Q: What does r2SCAN on HSE06 geometries give for a complex of calcium on the hafnium site and niobium on the hafnium site in baddeleyite-type HfO2 (charge 0, spin 1/2, about C1 symmetry, nucleus: O with 3 Hf at 2.04 to 2.19 Å, 2.79 Å from the atom with the most spin) (remark: this charge is never the stable one; in a test radical the isotropic part was over 25% off the all-electron value)?
A: The isotropic ¹⁷O hyperfine coupling a is -10.4 MHz and the axial ¹⁷O hyperfine coupling b (A∥ = a + 2b) is -9.17 MHz.